First-principles data

When the mean line of the regular As atoms inside the GaAs in a stack of Al2O3 on As-terminated GaAs(001) is calculated with PBEsol ΔSCF on HSE06 geometries (remark: one small model of the interface), the As 3d BE shift with respect to AsH3 vapour (energy zero: GaAs valence band maximum for the solid, vacuum level for the vapour) is -7.96 eV.